At the r²SCAN+rVV10 level, AgBiF4 [I41/amd] shows an enthalpy of formation of -2.15 eV/atom.
At the r²SCAN+rVV10 level, Rb2NaInCl6 [Fm-3m] shows an enthalpy of formation of -1.99 eV/atom.
At the r²SCAN level, Sc2HfN2 [R-3m] shows an enthalpy of formation of -1.68 eV/atom.
At the r²SCAN level, Cu3TaTeSe2S [Cm] shows an enthalpy of formation of -0.56 eV/atom.